Computed values

* w-AlN, V_Al–Ca_Al complex, total spin moment of 1 μB in the +1 charge state and 0 μB in the 0 charge state: r2SCAN (remark: the same atoms are lower as another defect; such energies were too low in their lab check) photon energy of vertical emission on electron capture at charge +1, if radiative 3.41 eV, vertical photoionization energy for electron emission from charge state 0 4.52 eV, vertical emission energy for radiative hole capture at charge state 0 0.38 eV, vertical optical ionization energy, hole to the valence band, initial charge state +1 1.50 eV
* MoP (P-6m2), F_i, P_F2 = 1 bar, solid solution only, compounds not considered: RPBE on rescaled r2SCAN geometries (remark: not checked against measurements) log10 of the equilibrium concentration of dissolved F in atoms per host atom at 100 °C -23.9, log10 of the equilibrium concentration of dissolved F in atoms per host atom at 400 °C -15.5, log10 of the equilibrium concentration of dissolved F in atoms per host atom at 800 °C -11.5
* a free-standing (110) film of 12 cation layers cut from anatase (I41/amd) TiO2, with 3 H2O taken up on each face per 25 Å² cell: HSE06 on r2SCAN+rVV10 geometries (remark: not checked against measurements; these methods wrongly put other TiO2 phases below rutile) total energy minus the energies of bulk rutile (P42/mnm) and isolated H2O at 0 K -235.6 meV per cation, bulk energy of the corresponding polymorph with respect to rutile (P42/mnm) -91.7 meV per cation
* elementary step *ZnI → *Zn + *I on Mo(110): optB88-vdW//rev-vdW-DF2 (remark: the same calculation in rev-vdW-DF2 missed its lab check; a bond is so stretched that an adsorbate may be little more than its pieces) activation energy from the adsorbed reactant 0.00 eV
* hexagonal La2O3 (P-3m1), F on O's site next to Y on La's site, charge +1, on the O site with 6 La at 2.73 Å, atom: F with 5 La at 2.76 to 2.85 Å, 1 Y at 2.86 Å and 6 O at 3.01 to 3.12 Å, part of the defect: r2SCAN ΔSCF (remark: such values missed their lab check, which had only other elements) ΔEB(F 1s) relative to F_O (q = +1) -0.12 eV, F 1s initial-state CLS vs. F_O (q = +1) -0.12 eV, core-hole screening contribution to the F 1s binding-energy shift with respect to substitutional F_O with charge +1 0.00 eV
* rearranged form of amorphous SiO2 with F, one impact of a neutral 15 eV Ar atom, incident along the normal, aimed at a point 0.1 Å from the highest atom, which is F, on a line that passes 0.10 Å from F 0.8 Å above the top and 1.02 Å from Si 0.4 Å below the top, slab at 0 K: r2SCAN molecular dynamics (remark: not checked against measurements; a longer run might end differently; one trajectory, not a mean; a learned potential made the glass) relaxed argon depth below the host's highest atom, negative above it, for the atom that stays 1.5 Å, distance from the Ar that stays to the nearest F atom (after relaxing) 3.39 Å, broken-bond count in the slab among the atoms that remain, after relaxation 1, number of new bonds in the slab between the atoms that remain, after relaxing 2
* sapphire (Al2O3), C_Al–C_Al complex, charge +3, spin 1/2, about C1 symmetry, nucleus: Al with 6 O at 1.81 to 2.19 Å, 1.9 Å from the atom with the most spin: r2SCAN on HSE06 geometries ²⁷Al CQ -4.92 MHz, Voronoi spin population of the atom -0.005 electrons
* Sn-doped GaP (F-43m, 7.7×10²⁰ cm⁻³, 3.12% of Ga sites substituted), neutral dopants arranged periodically, fixed undoped r2SCAN cell, without spin-orbit interaction: r2SCAN (remark: not checked against measurements) no. of mobile electrons per dopant atom 1
* bare (110)-oriented tungsten surface, surface W atom (bonded to H and 10 W; level with the adsorbate-free surface's top heavy atom; one of 2 alike) beside reacted HI (split into I (on W) and H (on W)), adsorbate coverage of 0.88 per nm²: r2SCAN+rVV10 (remark: other products may be lower) interatomic distance between bonded W and H atoms 1.89 Å, W-W bond length (min) 2.69 Å, d_max(W–W) 3.17 Å
* amorphous In-Zn mixed oxide with a molar In-to-Zn ratio of 5:1, In atom (bonded to 5 O; 2.44 Å from the defect) at interstitial H (charge +1; as a hydroxyl; nearest metals In at 2.4 Å, In at 2.6 Å, Zn at 2.8 Å, In at 2.8 Å and In at 2.8 Å): LAK on r2SCAN geometries (remark: such values missed their lab check, which had only other elements; a learned potential made the glass) indium-115 quadrupolar coupling C_Q 196 MHz
* baddeleyite-type HfO2, Y_Hf–Mg_Hf complex, global-minimum configuration found for each charge state: DD-r2SCAN (remark: the pair may not be bound; not checked against measurements) relaxation volume in charge state -3 with the Fermi level at the valence band maximum 12.0 Å3, relaxation volume in charge state -3 with the Fermi level at the conduction band minimum 8.2 Å3, rate of change of the formation energy with equibiaxial tensile strain in (001), charge -3, Fermi level at the top of the valence band -223 meV/%, linear coefficient of E_f(ε) for uniaxial stress in the [100] direction, ε > 0 in tension, charge state -3, εF at the VBM -191 meV/%
* elementary step *HF → *F + *H on Rh(100): rev-vdW-DF2 transition-state F–H bond length for the bond being broken 1.27 Å, absolute value of the transition-state imaginary frequency, frozen slab 1038 1/cm, Bader charge on the adsorbate in the transition state (net) -0.36 e, ΔZPE‡ (forward) -0.15 eV